Simulation summary

Cd5HgSTe5 (space group Pmm2); WC; hole mass (harmonic mean over directions) 0.090 m_e
tetragonal SnSrO3 (space group I4/mcm, #140); N12 (remark: doubtful); hole mass (harmonic mean over directions) 1.993 m_e
orthorhombic HgCa4Te4S (space group Immm, #71); GLLB-SC; hole mass (harmonic mean over directions) 0.382 m_e
rhombohedral C3I3N3 (space group R-3c, #167); r²SCAN+D3(BJ) (remark: doubtful); hole mass (harmonic mean over directions) 3.058 m_e
monoclinic CdI3 (space group C2, #5); PBEsol; hole mass (harmonic mean over directions) 1.256 m_e; median energy of the optical transitions 4.592 eV
Sc2CoAlO6 (space group R3); PBEsol; hole mass (harmonic mean over directions) 3.717 m_e
triclinic C9H6FNO3S (space group P-1, #2); HSE12s (remark: doubtful); hole mass (harmonic mean over directions) 3.591 m_e
trigonal Zn3Mg3S4Se2 (space group P3m1, #156); PBEsol; hole mass (harmonic mean over directions) 0.434 m_e; shear modulus (Hill average) 21.21 GPa; Young's modulus (Hill average) 57.18 GPa; elastic constant C11 93.91 GPa; elastic constant C12 49.21 GPa
Cs2LiNF6 (space group Fm-3m), at 6 GPa; LDA (remark: doubtful); hole mass (harmonic mean over directions) 3.920 m_e
orthorhombic perovskite InBiO3 (space group Pna2_1, #33), uniaxial strain ∥ [010]: +1.6%; r2SCAN (remark: doubtful); hole mass (harmonic mean over directions) 2.963 m_e
CsLiCdSe2 (space group Cm); LDA; hole mass (harmonic mean over directions) 0.744 m_e
triclinic TlC4O2F2 (space group P-1, #2), uniaxial strain ∥ [010]: -0.75%; r2SCAN; hole mass (harmonic mean over directions) 2.767 m_e; energy relative to the unstrained cell 0.114 meV/atom; uniaxial stress, positive in tension -0.167 GPa